| compound | symmetry | method | remark | formation energy [eV per atom] |
|---|---|---|---|---|
| WMoAl$_{10}$ | #149 | revPBE | doubtful: it includes the strain energy of another functional's geometry | -0.19 |
| Hg$_{8}$SSe$_{3}$Te$_{4}$ | #12 | DFT (LDA) | doubtful: it includes the strain energy of another functional's geometry | -0.09 |
| PdNiGe | #38 | DFT-PBE | - | -0.39 |
| NbRh | #51 | DFT-r2SCAN | - | -0.43 |